{"formula": "cobalt nickel arsenide Co3NiAs12", "sg": "R-3", "xc": "r2SCAN meta-GGA", "shear modulus μ [GPa]": 84, "modulus of elasticity [GPa]": 204}
{"formula": "Fe2O3", "sg": "C2/m", "experimental value": "Fe2O3 (α, R-3c): ordered moment = 4.9 μB (for Fe); Fe2O3 (γ, spinel, Fd-3m): saturation magnetisation = 0.52 T (293 K)", "xc": "HSE06 hybrid DFT", "highest magnetic moment on any atom [Bohr magnetons]": 3.96, "saturation magnetisation μ_0M_s [T]": 0.00, "energy gain of the FM state over the most stable alternative spin configuration [meV per magnetic atom]": -245}